DFT results

We ran r²SCAN+rVV10 on a top Mg atom (originally bonded to 5 Cl) carrying 1 DME (DME = 1,2-dimethoxyethane) on MgCl2(10-14) (1.56 nm² cell) and found that its Mg Bader charge is 1.75 e, its total ligand charge by Bader partitioning is -0.02 e, its outward shift of the Mg atom is 0.33 Å, its shortest Mg-surface bond distance, d_min is 2.39 Å and its number of unbroken bonds between the Mg atom and the surface is 5.